- monoclinic Lu6Y6Ni2CuGa3Ge6(001) (No. 11): RPBE (remark: on (001), next to Cu and Y) dissociation barrier of adsorbed N2 (RPBE) 1.09 eV, RPBE transition-state energy for N2 dissociation -0.25 eV
- MgGeTeO6 (P-31c): r²SCAN+rVV10 electron density-of-states effective mass 0.39 m₀, hole DOS mass 13.73 m₀, smallest vertical gap to the next band up among states near the conduction band edge 1.06 eV, smallest principal value of the conduction-band effective mass tensor 0.36 m₀, heaviest principal electron mass 0.49 m₀, energy separation between the CBM and the opposite-spin conduction band edge 0.00 eV
- InAs(331): r²SCAN+rVV10 E_surf 0.89 J/m^2 [measured: InAs (F-43m): surface energy 0.43 J/m² (single crystal, (110) face, indentation)]
- tetragonal BaLaZr3Os2SnS (No. 129): r2SCAN meta-GGA magnetization M 0.00 Bohr magnetons per atom
- trigonal Li3Ga2N3 (No. 156): HSE06 hybrid DFT magnetization M 0.00 Bohr magnetons per atom
- Ga2Ge2S5 (Pna21): r2SCAN meta-GGA magnetization M 0.00 Bohr magnetons per atom
- CaCu5-type LaNi5(21-31): r2SCAN meta-GGA E_surf 1.88 J/m^2
- K3Hg (Cmcm): r²SCAN+rVV10 calculated density 2.58 g/cm³, energy relative to competing phases 31 meV atom⁻¹, E_coh 0.97 eV atom⁻¹, Fermi-level density of states 0.65 per eV per atom
- orthorhombic TiGeO4 (No. 65): r2SCAN meta-GGA bulk modulus 241 GPa
- monoclinic BaSc6Te8 (No. 10): DFT (PBEsol) calculated density 5.38 g/cm³, energy relative to competing phases 43 meV atom⁻¹, Fermi-level density of states 0.46 per eV per atom
- cubic Ti4Co9Al3 (No. 221), double counting: fixed, kelvin: 600: r²SCAN+DMFT at 600 K with a fixed double counting, paramagnetic band gap of the paramagnetic state from DMFT 0.0 eV
- PdSiSe (Pca21): r²SCAN+rVV10 enthalpy of formation -0.48 eV atom⁻¹